Simulation summary

zirconium diboride [#191], Mg impurity, Δμ_i ≤ 0 and vacancy E_f ≥ 0 as the only bounds on the rich limits, no limits from other compounds by optB86b-vdW on r²SCAN geometries (remark: the same calculation in r2SCAN missed its lab check; may not be converged with the cell's size; this route is in doubt) → equilibrium activation energy Q for diffusion via Zr vacancies in the Zr-rich limit, measured from its lowest-energy site 10.89 eV, B-rich equilibrium activation enthalpy of diffusion via V_Zr, with its most stable site as the zero of energy 7.73 eV
zirconium carbide [#225], In impurity, Δμ_i ≤ 0 and vacancy E_f ≥ 0 as the only bounds on the rich limits, no limits from other compounds by DFT-r2SCAN (remark: this method missed its lab check; this route is in doubt) → equilibrium activation energy Q for diffusion via Zr vacancies in the Zr-rich limit, measured from its lowest-energy site 10.31 eV, C-rich equilibrium activation enthalpy of diffusion via V_Zr, with its most stable site as the zero of energy 8.79 eV